Computed values

Compound  Space group  Theory  Result
V2WMo  P4/mmm, tetragonal  r2SCAN meta-GGA  V 3d projected DOS at the Fermi level (states/eV per V atom) 0.66; W 5d projected DOS at the Fermi level (states/eV per W atom) 0.49; Mo 4d projected DOS at the Fermi level (states/eV per Mo atom) 0.48
CeNiGe2  Cmcm, orthorhombic  r2SCAN meta-GGA  Ce 5d projected DOS at the Fermi level (states/eV per Ce atom) 0.51; Ce 4f projected DOS at the Fermi level (states/eV per Ce atom) 1.26; Ni 3d projected DOS at the Fermi level (states/eV per Ni atom) 0.47; Ge 4s projected DOS at the Fermi level (states/eV per Ge atom) 0.035; Ge 4p projected DOS at the Fermi level (states/eV per Ge atom) 0.23
BaAg2BiP  P4/nmm, tetragonal  r²SCAN+rVV10  Ba 5d projected DOS at the Fermi level (states/eV per Ba atom) 0.12; Ag 4d projected DOS at the Fermi level (states/eV per Ag atom) 0.065; Bi 6s projected DOS at the Fermi level (states/eV per Bi atom) 0.048; Bi 6p projected DOS at the Fermi level (states/eV per Bi atom) 0.49; P 3p projected DOS at the Fermi level (states/eV per P atom) 0.35
V6NiPd  Pm-3, cubic  r2SCAN meta-GGA  V 3d projected DOS at the Fermi level (states/eV per V atom) 1.00; Ni 3d projected DOS at the Fermi level (states/eV per Ni atom) 0.63; Pd 4d projected DOS at the Fermi level (states/eV per Pd atom) 0.26
Zr2Ni9Sb  P4/mmm  r2SCAN meta-GGA  Zr 4d projected DOS at the Fermi level (states/eV per Zr atom) 0.18; Ni 3d projected DOS at the Fermi level (states/eV per Ni atom) 0.33; Sb 5s projected DOS at the Fermi level (states/eV per Sb atom) 0.016; Sb 5p projected DOS at the Fermi level (states/eV per Sb atom) 0.67
MnFe4IrSi2  P-4m2, tetragonal  r2SCAN meta-GGA  Mn 3d projected DOS at the Fermi level (states/eV per Mn atom) 0.76; Fe 3d projected DOS at the Fermi level (states/eV per Fe atom) 0.43; Ir 5d projected DOS at the Fermi level (states/eV per Ir atom) 0.43; Si 3p projected DOS at the Fermi level (states/eV per Si atom) 0.18
Zr9Re4B  P63/mmc  r2SCAN meta-GGA  Zr 4d projected DOS at the Fermi level (states/eV per Zr atom) 0.68; Re 5d projected DOS at the Fermi level (states/eV per Re atom) 0.46; B 2p projected DOS at the Fermi level (states/eV per B atom) 0.11
Sc2MnZn16  R3m  r2SCAN meta-GGA  Sc 3d projected DOS at the Fermi level (states/eV per Sc atom) 0.95; Mn 3d projected DOS at the Fermi level (states/eV per Mn atom) 0.62; Zn 3d projected DOS at the Fermi level (states/eV per Zn atom) 0.007
CeNi2Sn2  I4/mmm, tetragonal  r2SCAN meta-GGA  Ce 5d projected DOS at the Fermi level (states/eV per Ce atom) 0.82; Ce 4f projected DOS at the Fermi level (states/eV per Ce atom) 0.58; Ni 3d projected DOS at the Fermi level (states/eV per Ni atom) 0.79; Sn 5s projected DOS at the Fermi level (states/eV per Sn atom) 0.040; Sn 5p projected DOS at the Fermi level (states/eV per Sn atom) 0.37
CaZn5  Cmcm  r2SCAN meta-GGA  Ca 3d projected DOS at the Fermi level (states/eV per Ca atom) 0.57; Zn 3d projected DOS at the Fermi level (states/eV per Zn atom) 0.006
HfZrTa2Sn2  I4mm, tetragonal  r2SCAN meta-GGA  Hf 5d projected DOS at the Fermi level (states/eV per Hf atom) 0.55; Zr 4d projected DOS at the Fermi level (states/eV per Zr atom) 0.66; Ta 5d projected DOS at the Fermi level (states/eV per Ta atom) 0.53; Sn 5s projected DOS at the Fermi level (states/eV per Sn atom) 0.004; Sn 5p projected DOS at the Fermi level (states/eV per Sn atom) 0.11
Sc8Ti  I4/mmm, tetragonal  r2SCAN meta-GGA  Sc 3d projected DOS at the Fermi level (states/eV per Sc atom) 0.89; Ti 3d projected DOS at the Fermi level (states/eV per Ti atom) 0.67